First-principles data

Within PET-OMAD-S (machine-learned potential), the titanium tantalum germanide Ti2TaGe2 in P4/mbm, no. 127 is found to have a volume of 15.7 Å^3/atom.
the (010) PtPd5GeSi2 surface in Amm2, no. 38 (22.3 Å film) was studied in vdW-DF-cx, where its electronic density of states near the Fermi level (within about 0.2 eV) equals 0.221 states/eV per atom.